DFT results

Q: What does rMS-RPBEl give for $\mathrm{Cd_{In}}$ in tetragonal RhPdIn$_{2}$ [P4/mmm, No. 123] (1 in every 16 substituted) (remark: doubtful: it includes the strain energy of another functional's geometry)?
A: The substitution energy is 0.14 eV.

Task: estimate the r2SCAN result for Ga substituting for Al in Fe2Al3Si [Fd-3m] (1 in 12).
Answer: substitution energy 0.48 eV

Q: What does HSE06 give for $\mathrm{Te_{S}}$ in monoclinic Cu$_{2}$B$_{2}$SSe$_{3}$ [C2, No. 5] (1 in every 4 substituted) (remark: doubtful: it includes the strain energy of another functional's geometry)?
A: The substitution energy is 1.34 eV.

Q: What does MACE-MPA-0 (machine-learned potential) give for $\mathrm{Au_{Ni}}$ in tetragonal Mn$_{2}$Rh$_{9}$Ni [P4/mmm, No. 123] (1 in every 4 substituted)?
A: The substitution energy is 0.60 eV.

Q: What does r2SCAN give for $\mathrm{Pb_{Ag}}$ in rhombohedral AgNi$_{2}$AsO$_{6}$ [R3, No. 146] (1 in every 4 substituted)?
A: The substitution energy is -1.89 eV.

Q: What does MACE-MPA-0 (machine-learned potential) give for $\mathrm{Hf_{Y}}$ (5-fold site) in orthorhombic Y$_{4}$C$_{5}$ [Pbam, No. 55] (1 in every 16 substituted)?
A: The substitution energy is -0.19 eV.

Task: estimate the HSE06 result for Sr substituting for Cs in Cs2Li2HfSe4 [C222] (1 in 8) (remark: doubtful: it includes the strain energy of another functional's geometry).
Answer: substitution energy 1.16 eV

Q: What does PBEsol give for $\mathrm{Si_{N}}$ in tetragonal NaTaN$_{2}$ [I$\bar{4}$2d, No. 122] (1 in every 16 substituted)?
A: The substitution energy is 4.72 eV.

Task: estimate the HSE06 result for $\mathrm{Mo_{Nb}}$ in orthorhombic perovskite KNbO$_{3}$ (1 in every 6 substituted) (remark: doubtful: it includes the strain energy of another functional's geometry).
Answer: substitution energy 3.89 eV

Q: What does r2SCAN give for Te substituting for P in TiNi4P2 [P42/mnm] (1 in 8)?
A: The substitution energy is 2.66 eV.

Q: What does HSE06 give for $\mathrm{Ge_{Al}}$ (2-fold site) in tetragonal RhAl$_{3}$ [P4$_{2}$/mnm, No. 136] (1 in every 24 substituted) (remark: doubtful)?
A: The substitution energy is 1.02 eV.

Task: estimate the r2SCAN result for $\mathrm{Ga_{Ge}}$ (next to 1 S) in orthorhombic Ge$_{2}$STe [Pmc2$_{1}$, No. 26] (1 in every 16 substituted) (remark: doubtful: it includes the strain energy of another functional's geometry).
Answer: substitution energy -0.01 eV

Task: estimate the TM result for Ta substituting for In in zinc-blende InSb [F-43m] (1 in 16) (remark: doubtful: it includes the strain energy of another functional's geometry).
Answer: substitution energy 2.70 eV

Task: estimate the r2SCAN result for $\mathrm{Al_{Zn}}$ in tetragonal Zn$_{4}$SnGeO$_{8}$ [I$\bar{4}$m2, No. 119] (1 in every 8 substituted).
Answer: substitution energy -2.79 eV

Task: estimate the MACE-MPA-0 (machine-learned potential) result for Ag substituting for Au in Sr3Pt7Au2 [C2/m] (1 in 6).
Answer: substitution energy 0.21 eV

Q: What does rSCAN give for $\mathrm{In_{Sn}}$ in monoclinic SnGe$_{4}$ [C2/m, No. 12] (1 in every 6 substituted) (remark: doubtful: it includes the strain energy of another functional's geometry)?
A: The substitution energy is -0.18 eV.

Task: estimate the PET-OMat-S+D3(BJ) (machine-learned potential) result for $\mathrm{Ni_{Ga}}$ (site 1 of 3) in rhombohedral Ga$_{7}$Te$_{10}$ [R32, No. 155] (1 in every 14 substituted).
Answer: substitution energy 1.33 eV

Q: What does rVV10 give for $\mathrm{Ga_{Zn}}$ in orthorhombic LiZnCl$_{3}$ [Cmc2$_{1}$, No. 36] (1 in every 6 substituted)?
A: The substitution energy is 1.46 eV.

Task: estimate the r²SCAN+rVV10 result for Si substituting for Ga in Pd7GaAs2 [I4/mmm] (1 in 5).
Answer: substitution energy 0.43 eV

Q: What does r²SCAN+D3(BJ) give for $\mathrm{Ag_{Hf}}$ in 1T-HfTe$_{2}$ [P$\bar{3}$m1, No. 164] (1 in every 9 substituted)?
A: The substitution energy is 3.81 eV.

Task: estimate the r2SCAN result for $\mathrm{Se_{S}}$ (site 2 of 3) in wurtz-stannite Ag$_{2}$CdGeS$_{4}$ (1 in every 16 substituted).
Answer: substitution energy 0.24 eV

Q: What does optB88-vdW give for $\mathrm{Se_{As}}$ (site 4 of 4) in monoclinic In$_{3}$Ga$_{3}$As$_{4}$Sb$_{2}$ [Pm, No. 6] (1 in every 8 substituted) (remark: doubtful: it includes the strain energy of another functional's geometry)?
A: The substitution energy is -0.22 eV.

Q: What does HSE06 give for Cr substituting for Al in Ti3AlC [R-3m] (1 in 7)?
A: The substitution energy is 2.71 eV.

Q: What does PBEsol give for S substituting for O (next to 2 Al) in Sr3Al2O6 [I4/mmm] (1 in 24)?
A: The substitution energy is 4.58 eV.